{"formula": "clean tungsten (110) surface", "case": "reaction HfCp(OMe)3 → HfC8H12O3* + H* + H* (in which further bonds part too; HfCp(OMe)3 = (cyclopentadienyl)trimethoxohafnium), 1.13 nm² cell", "xc": "rev-vdW-DF2//r²SCAN+rVV10", "remark": "not checked against measurements; other bonds change too", "reaction energy (from the separated reactants to the adsorbed products) [eV]": -5.36}
{"formula": "clean ruthenium (0001) surface", "case": "reaction RuCp2 → C10H9Ru* + H* (by C-H scission; RuCp2 = bis(cyclopentadienyl)ruthenium) at a full inhibitor layer of butylphosphonic acid (bound by BuPO3H2 → PC4H10O3* + ½ H2; 5.7 per nm²), less one molecule per cell,, 1.57 nm² cell", "xc": "optB88-vdW//r²SCAN+rVV10", "remark": "not checked against measurements; the reference layer relaxed to a lower form", "reaction energy (from the separated reactants to the adsorbed products) [eV]": 1.09}
{"formula": "α-cristobalite SiO2(101) with single silanols (one OH per surface Si) at 4.9 per nm²", "case": "reaction O-H* + O-HfCl3* → (O)2HfCl2* + HCl (later ligand exchange; following O-H* + HfCl4 → O-HfCl3* + HCl; the grafted Hf is bonded to one O and one OH of the surface), 1.63 nm² cell", "xc": "r²SCAN+rVV10", "remark": "not checked against measurements", "reaction energy (to the separated products) [eV]": 0.78, "reaction energy (to the adsorbed products, before desorption) [eV]": 0.56, "desorption energy of the gaseous product [eV]": 0.22}
{"formula": "bare Mo(110)", "case": "reaction Mo(PhEt)2 → C16H19Mo* + H* (by C-H scission; Mo(PhEt)2 = bis(ethylbenzene)molybdenum) at a full inhibitor layer of aniline (bound by aniline → C6H6N* + ½ H2; 2.6 per nm²), 1.54 nm² cell", "xc": "optB88-vdW//r²SCAN+rVV10", "remark": "not checked against measurements; a spectator ligand has slipped on or left its metal; a structure isn't fully relaxed; other bonds change too; the inhibitors move aside, over an unknown barrier", "reaction energy (from the separated reactants to the adsorbed products) [eV]": -0.32}
{"formula": "a-Si3N4 slab terminated by NH2 (4.3 nm⁻²) and NH (4.3 nm⁻²)", "case": "reaction N-H* + Ru(EtCp)(dmpd) → N-Ru(dmpd)* + EtCpH (Ru(EtCp)(dmpd) = (2,4-dimethylpentadienyl)(ethylcyclopentadienyl)ruthenium) at a full inhibitor layer of acetylacetone (enol) (bound by Hacac + NH2* → C5H7O2* + NH3; 3.4 per nm²), less one molecule per cell,, 1.16 nm² cell", "xc": "HSE06-D3(BJ)//r²SCAN+rVV10", "remark": "not checked against measurements; its edge-sharing tetrahedra may be unusually reactive; one patch of a glass that a learned potential made; the slab has a lower form", "reaction energy (from the separated reactants to the separated products) [eV]": 2.44}
{"formula": "clean copper (111) surface", "case": "reaction IMe → C5H7N2* + H* (by C-H scission; IMe = 1,3-dimethylimidazol-2-ylidene), 0.88 nm² cell", "xc": "r²SCAN+rVV10", "remark": "not checked against measurements", "reaction energy (from the separated reactants to the adsorbed products) [eV]": -1.54}
{"formula": "Si(100)-(2×1), with one H on each dimer atom", "case": "etch step (*Si)2(*SiH)SiCl + HCl(g) → (*Si)2SiCl2 + *SiH2 (HCl breaking the Si-Si dimer bond), 1.18 nm² cell", "xc": "ωB97M-V//r²SCAN+rVV10", "remark": "not checked against measurements", "reaction energy (from the separated reactants to the product) [eV]": -0.90}
{"formula": "breakdown of the acetylacetonate complex Al(CH3CH(CH2)CH3)2(acac) into Al(CH3CH(CH2)CH3)(acac) and CH3CH(CH2)CH3 (all adsorbed) on the aluminum/cobalt-terminated (110) face of CoAl", "case": "acac: acetylacetonate", "xc": "optB88-vdW//rev-vdW-DF2", "remark": "this method puts whole depositions too far uphill; the program warned about an electronic state", "reaction energy (each species adsorbed separately) [eV]": -0.55}